Simulation summary

- amorphous SiO2 with 4.1 OH per nm², band of the bend of CH bonded to two C and Hf (mixed with the C-C stretch of CH bonded to two C and Hf; the 3rd highest in wavenumber of 6 such; 2 modes per cell) at the reacting site after the step O-H* + (O)2Hf(C5H5)(NMe2)* → (O)3Hf(C5H5)* + HNMe2 (earlier: HfCp(NMe2)3 binds at O-H and loses NMe2 as HNMe2, then the grafted group loses NMe2 as HNMe2 to another O-H), 1.5 nm² cell: rev-vdW-DF2 (remark: not checked against measurements; one small patch, and a learned potential made the glass; the product may have lower forms) infrared intensity (per cell, field normal to the surface) 1.1 km/mol